| compound | space group | theory | theoretical absorption onset energy minus bandgap [eV] | energy at which direct absorption first reaches 10 per micrometre [eV] | α at 589 nm (direct transitions only) [per μm] | photovoltaic efficiency limit of a 0.5 μm film from direct optical transitions [%] |
|---|---|---|---|---|---|---|
| Rb₂PdICl₃ | Amm2, orthorhombic | r2SCAN+rVV10 shifted to the HSE06 gap | 0.76 | 3.37 | 0.00 | 4.0 |